Computed values

amorphous InGaZnO_x (In/Ga/Zn molar ratio 5/1/6), O atom (bonded to 2 In and 2 Zn; 2.98 Å from the defect) at an O vacancy holding one H (charge +1; as H on metal; the missing O was bonded to 1 In and 2 Zn; nearest metals Zn at 1.9 Å, Zn at 2.0 Å, In at 2.3 Å, Zn at 2.8 Å and Zn at 3.1 Å) by r2SCAN meta-GGA (remark: not checked against measurements; a learned potential made the glass; includes a lasting rearrangement of the glass; without the cell's charged background, about 0.2 eV higher per unit of positive charge; with the core hole its sign may differ) -> initial-state ΔBE(O 1s) vs. the O mean in the defect-free film 0.16 eV, change in the atom's initial-state O 1s binding energy on introducing the defect 0.12 eV
amorphous In-Ga oxide (In:Ga = 1:5), O atom (bonded to 3 Ga; 3.42 Å from the defect) at an O vacancy holding one H (charge -1; as H on metal; the missing O was bonded to 3 Ga; nearest metals Ga at 1.7 Å, Ga at 1.8 Å, Ga at 2.2 Å, In at 3.2 Å and Ga at 3.4 Å) by r2SCAN meta-GGA (remark: not checked against measurements; a learned potential made the glass; metals trap two of the electrons, and in HSE06 such forms are almost never as stable as charge +1; without the cell's charged background, about 0.2 eV higher per unit of positive charge; with the core hole its sign may differ) -> initial-state ΔBE(O 1s) vs. the O mean in the defect-free film -0.39 eV, change in the atom's initial-state O 1s binding energy on introducing the defect -0.23 eV
amorphous oxide of In and Ga in the atomic ratio 3:1, O atom (bonded to 4 In; 2.83 Å from the defect) at an O vacancy (charge 0; the missing O was bonded to 2 In and 2 Ga; nearest metals Ga at 1.5 Å, Ga at 1.7 Å, In at 2.5 Å, In at 2.7 Å and In at 3.6 Å) by r2SCAN meta-GGA (remark: not checked against measurements; a learned potential made the glass; with the core hole its sign may differ) -> initial-state ΔBE(O 1s) vs. the O mean in the defect-free film 0.03 eV, change in the atom's initial-state O 1s binding energy on introducing the defect -0.04 eV
amorphous InGaZnO_x (In/Ga/Zn molar ratio 2/3/1), O atom (bonded to 2 In and 1 Ga; 3.29 Å from the defect) at an O vacancy holding one H (charge -1; as H on metal; the missing O was bonded to 2 In and 2 Ga; nearest metals In at 1.6 Å, In at 2.1 Å, Ga at 2.2 Å, Ga at 2.3 Å and Zn at 3.4 Å) by r2SCAN meta-GGA (remark: not checked against measurements; a learned potential made the glass; metals trap two of the electrons, and in HSE06 such forms are almost never as stable as charge +1; without the cell's charged background, about 0.2 eV higher per unit of positive charge; with the core hole its sign may differ) -> initial-state ΔBE(O 1s) vs. the O mean in the defect-free film 0.02 eV, change in the atom's initial-state O 1s binding energy on introducing the defect -0.28 eV
amorphous InGaZnO_x (In/Ga/Zn molar ratio 1/3/6), O atom (bonded to 1 Ga and 3 Zn; 2.39 Å from the defect) at an O vacancy holding one H (charge -1; as H on metal; the missing O was bonded to 1 In, 1 Ga and 2 Zn; nearest metals Zn at 1.6 Å, Zn at 1.8 Å, Ga at 2.2 Å, In at 2.3 Å and Zn at 2.6 Å) by r2SCAN meta-GGA (remark: not checked against measurements; a learned potential made the glass; it may ionize in a larger cell; metals trap two of the electrons, and in HSE06 such forms are almost never as stable as charge +1; without the cell's charged background, about 0.2 eV higher per unit of positive charge; with the core hole its sign may differ) -> initial-state ΔBE(O 1s) vs. the O mean in the defect-free film -0.27 eV, change in the atom's initial-state O 1s binding energy on introducing the defect -0.16 eV
amorphous Ga-Zn oxide (Ga:Zn = 1:1), O atom (bonded to 2 Ga and 1 Zn; 2.92 Å from the defect) at an O vacancy holding one H (charge +1; as H on metal; the missing O was bonded to 2 Ga and 1 Zn; nearest metals Ga at 1.8 Å, Zn at 2.0 Å, Ga at 2.8 Å, Ga at 3.5 Å and Ga at 3.6 Å) by r2SCAN meta-GGA (remark: not checked against measurements; a learned potential made the glass; without the cell's charged background, about 0.2 eV higher per unit of positive charge; with the core hole its sign may differ) -> initial-state ΔBE(O 1s) vs. the O mean in the defect-free film 0.18 eV, change in the atom's initial-state O 1s binding energy on introducing the defect 0.07 eV
amorphous oxide of In and Ga in the atomic ratio 1:2, O atom (bonded to 2 In and 1 Ga; 3.83 Å from the defect) at an O vacancy (charge +2; the missing O was bonded to 2 In and 2 Ga; nearest metals Ga at 2.3 Å, In at 2.4 Å, Ga at 2.4 Å, In at 2.4 Å and Ga at 3.3 Å) by r2SCAN meta-GGA (remark: not checked against measurements; a learned potential made the glass; without the cell's charged background, about 0.2 eV higher per unit of positive charge; with the core hole its sign may differ) -> initial-state ΔBE(O 1s) vs. the O mean in the defect-free film -0.10 eV, change in the atom's initial-state O 1s binding energy on introducing the defect 0.25 eV
amorphous InGaZnO_x (In/Ga/Zn molar ratio 1/2/1), O atom (bonded to 2 Ga and 1 Zn; 1.91 Å from the defect) at interstitial H (charge -1; as a hydroxyl; nearest metals Zn at 2.3 Å, Zn at 2.4 Å, Ga at 2.6 Å, Zn at 2.8 Å and Ga at 3.1 Å) by r2SCAN meta-GGA (remark: not checked against measurements; a learned potential made the glass; metals trap two of the electrons, and in HSE06 such forms are almost never as stable as charge +1; without the cell's charged background, about 0.2 eV higher per unit of positive charge; with the core hole its sign may differ) -> initial-state ΔBE(O 1s) vs. the O mean in the defect-free film -0.02 eV, change in the atom's initial-state O 1s binding energy on introducing the defect 0.10 eV